a-SiO2 (4.1 OH/nm²), reaction O-[C3H9Si]* + Hf(NO3)4 → O-Hf(NO3)3* + [C3H9Si]NO3 at a full inhibitor layer of (dimethylamino)trimethylsilane (bound by SiMe3(NMe2) + H* → SiC3H9* + C2H7N; 2.8 per nm²), 1.45 nm² surface unit cell, gas-phase pressure of 10 Pa
functional: transition-state theory on rev-vdW-DF2//r2SCAN+rVV10
remark: not checked against measurements; one patch of a glass that a learned potential made; the slab has a lower form; with estimated vibrations
log10 of the net rate per site in s⁻¹ at 150 °C, ignoring competing reactions: -21.7
log10 of the net rate per site in s⁻¹ at 250 °C, ignoring competing reactions: -18.0
log10 of the net rate per site in s⁻¹ at 350 °C, ignoring competing reactions: -15.5